MACE-MPA-0 (machine-learned potential) predicts that Ag2ZnSiSSe3 (space group Cm) (remark: without LO-TO splitting) has a highest optical phonon frequency at Γ of 428 1/cm.
AK13 predicts that B<sub>7</sub>NP<sub>6</sub> (space group I-4m2, No. 119) has a conduction-band effective mass of 0.41 m0.
PET-OMat-S (machine-learned potential) predicts that Mg<sub>4</sub>RuZn<sub>3</sub> (space group P4/mmm, No. 123) (remark: without LO-TO splitting) has a highest optical phonon frequency at Γ of 339 1/cm.
rev-vdW-DF2 predicts that Bi3InSe6 (space group R-3m) (R-3m order with 17% unlike pairs) has a formation enthalpy of -0.41 eV atom⁻¹.
r2SCAN+D3(BJ) predicts that Cl<sub>3</sub>Ga (space group P-1, No. 2) (P = 2 GPa) has a calculated density of 3.111 g/cm^3, an average nearest-neighbor distance ⟨d<sub>NN</sub>⟩ of 2.145 Å, a minimum distance from Ga to its nearest neighbors of 2.100 Å, a largest Ga–ligand distance in the first coordination shell of 2.352 Å and a volumetric strain of -17.54 %. When Cl3Ga (triclinic, P-1) at ambient pressure is measured, the density is 2.47 g/cm³.
PET-OMAD-S (machine-learned potential) predicts that O<sub>4</sub>Sn<sub>2</sub>Ti (space group P4<sub>2</sub>/mbc, No. 135) (-1.5% strain applied along the [110] axis) has a V/N of 14.9 Å3/atom.
PBEsol gives In<sub>3</sub>Ni<sub>4</sub>Ti (space group I4/mmm, No. 139) a density of states within about 0.2 eV of the Fermi energy of 0.436 states/eV per atom.
LDA predicts that Zr3PtNiAgAl3 (space group P-62c) (remark: doubtful: it includes the strain energy of another functional's geometry) has a formation enthalpy of -0.68 eV atom⁻¹.
HSE06 gives BiLu<sub>4</sub>P<sub>3</sub> (space group Pm-3m, No. 221) a V/N of 23.6 Å3/atom.
PET-MAD-S 1.6 (machine-learned potential) predicts that AgAl<sub>6</sub>CuLa<sub>6</sub>Si<sub>4</sub> (space group P-62m, No. 189) has a formation enthalpy of -0.58 eV atom⁻¹.
r²SCAN predicts that MoFeIr2 (space group Pmmm) (remark: not the ground state) has a calculated density of 15.84 g/cm^3, an average nearest-neighbor distance ⟨d<sub>NN</sub>⟩ of 2.677 Å, an a-axis length of 2.745 Å, a b-axis length of 3.751 Å, a unit cell dimension c of 5.459 Å and a mean distance between the molybdenum site and the 12 closest atoms of 2.721 Å.
rev-vdW-DF2 gives Ir<sub>3</sub>MoTi<sub>4</sub> (space group I4/mmm, No. 139) a formation enthalpy of -0.80 eV atom⁻¹.
LDA predicts that BaNbSb2 (space group R-3m) has a density of states within about 0.2 eV of the Fermi energy of 0.847 states/eV per atom and a Fermi velocity averaged over the Fermi surface of 2.602 10⁵ m/s.
HSE06 predicts that N<sub>8</sub>SnZr<sub>5</sub> (space group F-43m, No. 216) has a calculated band gap E<sub>g</sub> of 2.10 eV.
r²SCAN predicts that AsIn<sub>3</sub>Sb<sub>2</sub> (space group I4/mmm, No. 139) (+0.8% strain applied along the [110] axis) has a V/N of 26.7 Å3/atom.
LDA predicts that Mg2SnSe4 (space group Fd-3m) (+1.6% biaxial strain in the (001) plane) has a V/N of 24.2 Å3/atom.
r2SCAN+rVV10+SOC gives Cu<sub>3</sub>P<sub>2</sub>Y (space group P-3m1, No. 164) a V/N of 14.7 Å3/atom.
PBEsol+DMFT predicts that Mn<sub>6</sub>N<sub>2</sub>SnZn (space group P4/mmm, No. 123) (+2% strain applied along the [100] axis) has a largest local d moment surviving at long times in the paramagnet of 3.202 Bohr magnetons and a maximum instantaneous local moment of a d shell of 3.438 Bohr magnetons.
WC predicts that BiLuZr (space group P4/nmm, No. 129) has a formation enthalpy of -0.52 eV atom⁻¹.
M06-SX predicts that NiMoF6 (space group R-3) (-1.2% uniaxial strain along [0001]) has a calculated band gap E<sub>g</sub> of 2.89 eV.
HSE06 gives ordered In<sub>0.8</sub>Al<sub>0.2</sub>As (space group Cm, No. 8) ((100) biaxial strain, ε<sub>∥</sub> = +1.5%, ε<sub>⊥</sub> = 0) a calculated band gap E<sub>g</sub> of 0.61 eV.
r²SCAN predicts that Cr<sub>6</sub>Ge<sub>6</sub>Zr (space group P6/mmm, No. 191) has a calculated band gap E<sub>g</sub> of 0.00 eV.
AM05 gives Ag<sub>3</sub>PSe<sub>4</sub> (space group Pmn2<sub>1</sub>, No. 31) a formation enthalpy of -0.03 eV atom⁻¹.
HSE06 predicts that Mn<sub>3</sub>STe<sub>2</sub> (space group P3m1, No. 156) (lattice parameters set to Zn<sub>3</sub>STe<sub>2</sub> values) has a magnetic moment per atom of 2.50 μB/atom.